| compound | space group | functional | remark | longest distance from Ga to its first shell of neighbours [Å] |
|---|---|---|---|---|
| As2 Ga3 N1 | I-4m2 | r2SCAN | doubtful: the result may have an error that comes from the set-up or the analysis | 2.389 |